DFT results

Pt3Se4Te2 [R3, No. 146], Sb_Te (site 2 of 2), 1 out of 8 / r2SCAN+D3(BJ) / substitution energy: -0.1 eV
TiAg3Zn12 [P4/mmm], Cd substituting for Ag (site 1 of 2), 1 in 6 / r2SCAN+SOC (remark: doubtful: it includes the strain energy of another functional's geometry) / substitution energy: 0.5 eV
CeCl6Cs2Na [Fm-3m, No. 225], Ba_Cs, 1 out of 8 / r²SCAN / substitution energy: 0.3 eV
BaO4W [C2/c, No. 15], Ge_O, 1 out of 16 / vdW-DF-cx (remark: doubtful: it includes the strain energy of another functional's geometry) / substitution energy: 7.2 eV
IrNb2Rh [P4/mmm, No. 123], Hf_Nb, 1 out of 16 / r²SCAN / substitution energy: -0.6 eV
OPoTh [P4/nmm, No. 129], I_Po, 1 out of 8 / PBEsol / substitution energy: -0.4 eV
Ca2Cu4Mg [I4/mcm, No. 140], Cd_Mg, 1 out of 4 / AM05 (remark: doubtful: it includes the strain energy of another functional's geometry) / substitution energy: 0.1 eV
kutnohorite C2CaMnO6, Fe_Mn, 1 out of 4 / r²SCAN (remark: doubtful: two programs disagree under PBEsol) / substitution energy: 1.9 eV
ZrCo2BSi [I4mm], Al substituting for B, 1 in 5 / r2SCAN+SOC (remark: doubtful: it includes the strain energy of another functional's geometry) / substitution energy: 1.1 eV
AlMg3Zn8 [R3m, No. 160], Sn_Al, 1 out of 4 / PBEsol / substitution energy: 0.1 eV
Mg2Si2PAs3 [C2], Se substituting for P, 1 in 4 / r2SCAN-L (remark: doubtful: it includes the strain energy of another functional's geometry) / substitution energy: 0.7 eV
Ge5HfN8 [R-3m, No. 166], O_N (next to 4 Ge), 1 out of 16 / optPBE-vdW (remark: doubtful: it includes the strain energy of another functional's geometry) / substitution energy: -1.9 eV